DFT results

crystal & space group & method & remark & energy of mixing from TiGeO4 and ZrGeO4 in the Cmmm structure [meV/atom] \\
\hline
ZrTiGe$_2$O$_8$ & #71 & HSE06+D3(BJ) & doubtful: it includes the strain energy of another functional's geometry & 7.821 \\